When a single gas-phase pair of neutral Ne and Br atoms (state: lowest found, energy reference: free atoms) is calculated with scalar-relativistic CCSD(T) (remark: not checked against measurements), the interaction energy at a separation of 0.45 Å is 972.7 eV, the interaction energy at a separation of 0.5 Å is 724.7 eV, the interaction energy at a separation of 0.6 Å is 425.8 eV, the interaction energy at a separation of 0.7 Å is 252.7 eV, the interaction energy at a separation of 0.8 Å is 149.4 eV and the interaction energy at a separation of 0.9 Å is 90.19 eV.
When the gas-phase reaction Mg(OiPr)2 + NH3 → Mg(NH2)(OiPr) + iPrOH is calculated with transition-state theory on r2SCAN-D4//PBE0-D3(BJ) (remark: not checked against measurements; the saddle lies below the separated products; the reactants first form a complex; the barrier from the reactants' complex may be much higher), the log10 of the pseudo-first-order rate coefficient (s⁻¹) at 200 °C under 100 Pa of the co-reactant is 2.1, the log10 of the pseudo-first-order rate coefficient (s⁻¹) at 300 °C under 100 Pa of the co-reactant is 3.3 and the log10 of the pseudo-first-order rate coefficient (s⁻¹) at 400 °C under 100 Pa of the co-reactant is 4.2.
We ran rev-vdW-DF2 on Cu_4 on bare Si(100)-p(2×2) with tilted (buckled) dimers (prior to any reaction with the substrate) (remark: the same calculation in r2SCAN+rVV10 missed its lab check; an atom lies within the surface) and found that its energy of the heaped or upright form less the flat-lying form is 0.34 eV.
When the etch reaction MnCl2(s) + pyridine(g) → MnCl2(py)(g) (py = pyridine) of bulk solid phase of MnCl2 [R-3m] is calculated with r2SCAN+rVV10, the net reaction energy per atom removed is 1.02 eV.
When the gas-phase dissociative electron attachment e⁻ + CH2C≡CH → C2H + CH2⁻ (parent molecule: propargyl radical) is calculated with PBE0-D3(BJ)//ωB97X-D3(BJ) (remark: not checked against measurements), the thermodynamic threshold (T = 0 K) is 5.90 eV.
When the gas-phase dissociation H2S2 → HSS + H (parent molecule: disulfane) is calculated with ωB97M-V//ωB97X-D3(BJ) (remark: not checked against measurements), the energy required to break the bond at T = 0 K is 3.11 eV.
We ran DFT (r2SCAN) on an O atom (bonded to 1 Ga and 2 Zn at 1.81 to 1.97 Å) in non-crystalline In–Ga–Zn oxide with [In]:[Ga]:[Zn] = 1:3:6 (quenched sample no. 3, free of defects) (remark: such values missed their lab check; a learned potential made the glass) and found that its C_Q(¹⁷O) is 5.36 MHz and its EFG asymmetry parameter η is 0.80.
When a Pt substitutional on Ga (Pt_Ga) in CuAu-I ordered In0.5Ga0.5As [P-4m2] (total magnetic moment 1 μB for q = 0 and 0 μB for q = -1) is calculated with DD-r2SCAN, the (-/0) acceptor level above the valence band is 0.55 eV and the (-/0) acceptor level below the conduction band is 0.10 eV.
When an H atom (of a hydroxyl; nearest O at 0.968 and 2.09 Å; its O has Zn at 2.03 Å (which has 6 O), In at 2.16 Å (5 O)) at interstitial H (charge -1; as a hydroxyl; nearest metals Zn at 2.5 Å, In at 2.6 Å, In at 2.6 Å, Ga at 2.7 Å and Zn at 2.9 Å) in non-crystalline In–Ga–Zn oxide with [In]:[Ga]:[Zn] = 5:1:6 is calculated with DFT (r2SCAN) (remark: such values missed their lab check, which had only other elements; a learned potential made the glass; it may ionize in a larger cell; metals trap two of the electrons, and in HSE06 such forms are almost never as stable as charge +1), the ²H C_Q is 0.287 MHz and the EFG asymmetry parameter η is 0.05.
When gaseous Zr(C5Me5)(C7H15N2)(Me)2 (C7H15N2 has SMILES CCN=C[N-]C(C)(C)C) (from the crystal with space group P21/c, 4 formula units per primitive cell, an ordered model of a disordered crystal) is calculated with rev-vdW-DF2, the net dipole moment is 2.46 D, the average Zr–N bond length is 2.299 Å and the average Zr–C bond length is 2.459 Å.
We ran DFT (r2SCAN) on Al [Fm-3m] (under [211] uniaxial tensile stress) (remark: past the first instability in r2SCAN) and found that its frequency of the softest non-translational phonon mode in a small supercell under 15% tensile strain (negative values denote imaginary modes) is -0.87 THz.
When an O atom (bonded to 3 Ga and 1 Zn; 2.93 Å from the defect) at an O vacancy (charge +2; the missing O was bonded to 1 In, 1 Ga and 2 Zn; nearest metals Ga at 2.0 Å, Zn at 2.1 Å, Zn at 2.2 Å, In at 2.4 Å and Ga at 3.5 Å) in amorphous InGaZnO4 is calculated with HSE06 on r2SCAN geometries (remark: such values missed their lab check; a learned potential made the glass), the C_Q(¹⁷O) is 3.48 MHz.
We ran PBEsol on r2SCAN geometries on an Al substitutional on B (Al_B) in ZrB2 [P6/mmm] (element-rich limits at μ_i = μ_i(pure element) or where a vacancy formation energy reaches zero, other compounds neglected) (remark: not checked against measurements; may not be converged with the cell's size) and found that its E_sol(Al), Zr-rich, μ_Al = E_bulk(Al) is 1.86 eV and its E_sol(Al), B-rich, μ_Al = E_bulk(Al) is 3.48 eV.
When cyclo[C(CH2CH3)CH2CH2CH2CH]* + * → cyclo[C(CH2CH3)CH2CH2CHCH]* + H* over Ir(111) is calculated with rev-vdW-DF2 (remark: this method missed its lab check), the transition-state energy relative to the adsorbed reactant is 0.42 eV and the transition-state energy referenced to the vapor-phase reactant is -1.07 eV.
We ran vdW-DF2 on SiCl4 adsorbed on TiN(111), with a full layer of NH in the places of the next N (coverage 1.08 per nm², intact) (remark: not checked against measurements; an idealized termination) and found that its adsorption energy E_ads (negative = exothermic) is -0.40 eV.
When an In atom (neighbours O at 2.09, 2.13, 2.22, 2.22, 2.26 and 2.26 Å; nearest metal Zn at 3.13 Å) in non-crystalline In–Ga–Zn oxide with [In]:[Ga]:[Zn] = 1:1:2 (quenched sample no. 2, free of defects) is calculated with HSE06 ΔSCF on r2SCAN geometries (remark: not checked against measurements; a learned potential made the glass), the XPS chemical shift ΔE_b of the In 3d level relative to its mean in the defect-free film is -0.29 eV.